Simulation summary

r2SCAN+U gives orthorhombic CuCd2O3 (Immm, no. 71) a modulus of rigidity (G) of 38 GPa and a Young's modulus (Y) of 104 GPa.
r2SCAN predicts that orthorhombic V3BO (Cmcm, no. 63) has a modulus of rigidity (G) of 138 GPa and a Young's modulus (Y) of 341 GPa.
r2SCAN gives monoclinic TcNi2B2 (C2/m, no. 12) a modulus of rigidity (G) of 103 GPa and a Young's modulus (Y) of 275 GPa.
r2SCAN gives Na2Ni3Mn2Sn2O10 (P-1) a modulus of rigidity (G) of 71 GPa and a Young's modulus (Y) of 180 GPa.
r2SCAN+U predicts that FeInWO6 (P312) has a modulus of rigidity (G) of 79 GPa and a Young's modulus (Y) of 205 GPa.
r2SCAN predicts that ZrFe4Si2 (Pnnm) has a modulus of rigidity (G) of 75 GPa and a Young's modulus (Y) of 193 GPa.
r2SCAN gives tetragonal Ni11Ir (P4/mmm, no. 123) a modulus of rigidity (G) of 110 GPa and a Young's modulus (Y) of 285 GPa.
r2SCAN gives tetragonal FeCo2Rh2 (P4/m, no. 83) a modulus of rigidity (G) of 66 GPa and a Young's modulus (Y) of 179 GPa.
r2SCAN+U gives rhombohedral Mg4CdZnNiO7 (R3m, no. 160) a modulus of rigidity (G) of 98 GPa and a Young's modulus (Y) of 248 GPa.
r2SCAN predicts that trigonal cesium tellurite (Cs2TeO3) (P-3m1, no. 164) has a modulus of rigidity (G) of 5 GPa and a Young's modulus (Y) of 15 GPa.
r2SCAN+U predicts that monoclinic FeInMoO6 (P2_1, no. 4) has a modulus of rigidity (G) of 42 GPa and a Young's modulus (Y) of 109 GPa.
r2SCAN gives cubic PbMg2O4 (Fd-3m, no. 227) a modulus of rigidity (G) of 55 GPa and a Young's modulus (Y) of 146 GPa.
r2SCAN gives Li2CrNbV2O8 (C2/c) a modulus of rigidity (G) of 65 GPa and a Young's modulus (Y) of 167 GPa.
r2SCAN+U gives rhombohedral CrVO3 (R32, no. 155) a modulus of rigidity (G) of 56 GPa and a Young's modulus (Y) of 155 GPa.
Experimentally, (ZrO2)0.8(Y2O3)0.2 (alloy, cubic, Fm-3m) has a Young's modulus of 185 GPa (single crystal, 293 K, static modulus, after annealing). r2SCAN gives monoclinic Y2Zr4O11 (C2/m, no. 12) a modulus of rigidity (G) of 100 GPa and a Young's modulus (Y) of 258 GPa.
r2SCAN+rVV10 gives triclinic C5H4O3N2S2 (P-1, no. 2) a modulus of rigidity (G) of 10 GPa and a Young's modulus (Y) of 27 GPa.
r2SCAN gives Li2LaFe4As4 (I4/mmm) a modulus of rigidity (G) of 39 GPa and a Young's modulus (Y) of 99 GPa.
r2SCAN predicts that CrMn4C2 (C2/c) has a modulus of rigidity (G) of 76 GPa and a Young's modulus (Y) of 193 GPa.
r2SCAN predicts that tetragonal Sr4Ti3VN8 (P4mm, no. 99) has a modulus of rigidity (G) of 53 GPa and a Young's modulus (Y) of 140 GPa.
r2SCAN+U gives Mg11Ti4O16 (C2) a modulus of rigidity (G) of 118 GPa and a Young's modulus (Y) of 286 GPa.
r2SCAN predicts that Ba3Ru2O9 (R-3c) has a modulus of rigidity (G) of 31 GPa and a Young's modulus (Y) of 83 GPa.
r2SCAN+U+rVV10 gives α-vanadium pentoxide (Pmmn, no. 59) a modulus of rigidity (G) of 40 GPa and a Young's modulus (Y) of 102 GPa.
r2SCAN gives MnCo2B2 (Cmmm) a modulus of rigidity (G) of 113 GPa and a Young's modulus (Y) of 284 GPa.
r2SCAN+rVV10 predicts that trigonal Bi2Te (P-3m1, no. 164) has a modulus of rigidity (G) of 20 GPa and a Young's modulus (Y) of 50 GPa.
r2SCAN predicts that rhombohedral TiMo6Se8 (R-3, no. 148) has a modulus of rigidity (G) of 33 GPa and a Young's modulus (Y) of 85 GPa.
r2SCAN+U predicts that rhombohedral ZrVO3 (R3c, no. 161) has a modulus of rigidity (G) of 70 GPa and a Young's modulus (Y) of 185 GPa.
r2SCAN predicts that orthorhombic Li2Lu3Si3 (Cmcm, no. 63) has a modulus of rigidity (G) of 53.6 GPa and a Young's modulus (Y) of 128 GPa.
r2SCAN predicts that monoclinic K4V7CuAs8 (C2, no. 5) has a modulus of rigidity (G) of 20 GPa and a Young's modulus (Y) of 50 GPa.
r2SCAN predicts that cubic Co7Rh (Fm-3m, no. 225) has a modulus of rigidity (G) of 101 GPa and a Young's modulus (Y) of 261 GPa.
r2SCAN gives monoclinic HfFeAlH (C2/m, no. 12) a modulus of rigidity (G) of 96 GPa and a Young's modulus (Y) of 232 GPa.
r2SCAN+rVV10 gives SrCaAu2As2 (P-3m1) a modulus of rigidity (G) of 37 GPa and a Young's modulus (Y) of 94 GPa.
r2SCAN predicts that rhombohedral SiB3N4 (R-3m, no. 166) has a modulus of rigidity (G) of 79 GPa and a Young's modulus (Y) of 193 GPa.